Simulation summary

Within r2SCAN meta-GGA, Nd2Zr3N3 (P3m1) is found to have a ρ_calc of 7.25 g/cc, an energy relative to the most stable decomposition products of 111 meV atom⁻¹ and a DOS(EF) of 0.51 per eV per atom.
Within r²SCAN+rVV10, MgMn2Rh2P4 (P21/m) is found to have a ρ_calc of 5.96 g/cc, an atomisation energy per atom of 4.48 eV per atom and a DOS(EF) of 0.308 per eV per atom.
VWSi2 (Immm) was studied in r2SCAN meta-GGA, where its ρ_calc equals 8.91 g/cc, its energy relative to the most stable decomposition products equals 274 meV atom⁻¹, its atomisation energy per atom equals 5.65 eV per atom and its DOS(EF) equals 0.66 per eV per atom.
InAlO3 (P63/mmc) was studied in r²SCAN+rVV10, where its ρ_calc equals 5.84 g/cc and its atomisation energy per atom equals 5.60 eV per atom.